Calculated properties

- BaScZn2Ge2 (P-3m1, No. 164): HSE06 hybrid DFT calculated energy gap 0.0 eV
- TaNb3Ga4 (Cm, No. 8): r2SCAN meta-GGA ΔH_f -0.4 eV/atom
- CaBi2O4 (C2/m): SevenNet-0 (machine-learned potential) mean atomic volume 18 A^3/atom
- WSTe (F-43m, No. 216): HSE12 density of states N(E) averaged over approximately E_F ± 0.4 eV 0.506 states/eV per atom